{"compound": "clean (111) facet of Cu", "system": "reaction TiBr4 → TiBr3* + Br* at a full inhibitor layer of aniline (bound by aniline → C6H6N* + ½ H2; 5.4 per nm²), less one molecule per cell,, 1.48 nm² surface unit cell", "method": "r2SCAN+rVV10", "remark": "not checked against measurements; includes a rearrangement of the surface; the inhibitors move aside, over an unknown barrier", "energy change of reaction from isolated reactants to adsorbed products [eV]": -0.27}
{"compound": "amorphous Al2O3 with 7.2 × 10¹⁴ F atoms/cm²", "system": "reaction Hf(OtBu)4 → Hf(OtBu)3* + OtBu* (Hf(OtBu)4 = tetrakis(tert-butoxo)hafnium), 2.22 nm² surface unit cell", "method": "rev-vdW-DF2//r2SCAN+rVV10", "remark": "r2SCAN+rVV10 missed its lab check on barriers; a higher saddle may lie on the way; an unconfirmed saddle; includes a rearrangement of the surface; one patch of a glass that a learned potential made; the slab has a lower form", "reaction barrier from the adsorbed state [eV]": 0.30}
{"compound": "amorphous HfO2 with 6.7 OH per nm²", "system": "reaction O-H* + InMe3 → O-InMe2* + CH4 (InMe3 = trimethylindium) at a full inhibitor layer of (dimethylamino)trimethylsilane (bound by SiMe3(NMe2) + H* → SiC3H9* + C2H7N; 2.5 per nm²), less one molecule per cell,, 1.19 nm² cell", "method": "r2SCAN+rVV10", "remark": "one patch of a glass that a learned potential made", "d(H–C) of the reacting pair at the TS [angstrom]": 1.36, "d(In–O) of the reacting pair at the TS [angstrom]": 2.17, "d(O–H) of the reacting pair at the TS [angstrom]": 1.29, "d(In–C) of the reacting pair at the TS [angstrom]": 2.47}
{"compound": "methylated amorphous SiO2 (a model of SiOCH), with 2.8 Si-CH3 and 1.4 OH per nm², carrying the product of O-H* + MoCp2H2 → O-MoH2(C5H5)* + CpH", "system": "reaction MoH2(C5H5)* + H2 → MoH3* + CpH, 1.45 nm² surface unit cell", "method": "optB88-vdW//r2SCAN+rVV10", "remark": "not checked against measurements; one patch of a glass that a learned potential made; the slab may have a lower form", "overall reaction energy, separated reactants to separated products [eV]": 3.23}
{"compound": "clean (110) facet of W", "system": "reaction MoCl5 → MoCl4* + Cl* at a full inhibitor layer of 1,2-ethanedithiol (bound by ethanedithiol → C2H5S2* + ½ H2; 3.4 per nm²), less one molecule per cell,, cell footprint 1.48 nm², gas pressure set to 10 Pa", "method": "transition-state theory on r2SCAN+rVV10", "remark": "not checked against measurements; an unconfirmed saddle; other bonds change too; the inhibitors move aside, over an unknown barrier; with estimated vibrations", "Arrhenius activation energy for reaction from the adsorbed state (400 °C) [eV]": 0.23, "log10 of the attempt frequency for reaction from the adsorbed state in s⁻¹ at 400 °C": 13.2, "log10 of the first-order rate constant for reaction of the adsorbed species, in s⁻¹, at 400 °C": 11.5, "log10 kr (reverse reaction, kr in s⁻¹) at 400 °C": 9.1, "log10 of the forward rate per site in s⁻¹ at 400 °C, ignoring the reverse reaction": 4.1}
{"compound": "bare TiN(100)", "system": "reaction Mo(CO)6 → Mo(CO)5* + CO* at a full inhibitor layer of trichloro(propyl)silane (bound by Si(nPr)Cl3 → SiC3H7Cl2* + Cl*; 1.7 per nm²), less one molecule per cell,, 1.78 nm² cell", "method": "rev-vdW-DF2//r2SCAN+rVV10", "remark": "not checked against measurements; its electronic state is in doubt", "ΔETS (vs. separated reactants) [eV]": -0.11, "reaction barrier from the adsorbed state [eV]": 0.89, "ΔE‡ shift of the TS level by the inhibitor (inhibited − uninhibited, best site on each) [eV]": 0.46, "energy change of reaction from isolated reactants to adsorbed products [eV]": -0.37}
{"compound": "Mo(110) with a (2×1) overlayer of 0.5 ML O in threefold hollow sites", "system": "MoCl5 adsorbed on a full inhibitor layer of (dimethylamino)trimethylsilane (bound by SiMe3(NMe2) → SiC3H9* + C2H6N*; 1.1 per nm²), 1.82 nm² surface unit cell", "method": "r2SCAN+rVV10", "remark": "not checked against measurements", "E_ads of the molecule (negative = bound) [eV]": -3.04}
{"compound": "amorphous MoO3 with 4.1 OH per nm² (a model of molybdenum's native oxide), carrying the product of Ru(chd)(CO)3 → Ru(chd)(CO)2* + CO", "system": "reaction Ru(chd)(CO)2* + H2 → RuH(CO)2(chd·H)*, 1.46 nm² surface unit cell", "method": "optB88-vdW//r2SCAN+rVV10", "remark": "not checked against measurements; one patch of a glass that a learned potential made; the precursor's own reaction is doubtful", "energy change of reaction from isolated reactants to adsorbed products [eV]": -0.36}